Simulation summary

Task: estimate the DFT-r2SCAN result for HfCrGe in I4/mmm.
Answer: reflectance (λ = 450 nm) 46 %, reflectance (λ = 550 nm) 49 %, reflectance (λ = 633 nm) 54 % and reflectance (λ = 650 nm) 54 %

Q: What does DFT-HSE06 give for Na2AgSbCl8 in P2/m, no. 10?
A: The calculated direct band gap is 1.30 eV, the calculated band gap in the presence of spin-orbit coupling is 0.90 eV and the calculated lowest direct energy gap with spin–orbit effects is 1.29 eV.

Task: estimate the DFT-r2SCAN result for Sc4As2SeS in P2/m, no. 10.
Answer: elastic stiffness C44 74.7 GPa, elastic stiffness C55 74.5 GPa, elastic stiffness C66 61.6 GPa, elastic stiffness C15 -20.1 GPa, elastic stiffness C25 18.0 GPa and elastic stiffness C35 -0.4 GPa

Task: estimate the r2SCAN+U result for FeSnSbO6 in P42nm, no. 102.
Answer: bulk elastic modulus 208 GPa

Q: What does r2SCAN shifted to the HSE06 gap give for Cs2Rb3F5 in C2/m, no. 12?
A: The refractive index n (λ → ∞) is 1.47, the electronic dielectric constant is 2.16, the real refractive index (589 nm) is 1.48, the birefringence Δn at long wavelengths is 0.003, the refractive-index anisotropy at 589 nm is 0.003 and the V-number is 82.

Q: What does DFT-r2SCAN give for HfTiRu2 in P4/mmm, no. 123?
A: The NN Ti–Ru separation is 2.69 Å and the NN Hf–Ru separation is 2.77 Å.

Q: What does DFT-r2SCAN give for Ba3In2WO9 in P-3m1?
A: The bulk elastic modulus is 142 GPa.

Task: estimate the DFT-r2SCAN result for NaInF3 in C2/m.
Answer: average Bader volume per Na atom 8.4 Å^3, average Bader volume per In atom 17.1 Å^3 and average Bader volume per F atom 16.5 Å^3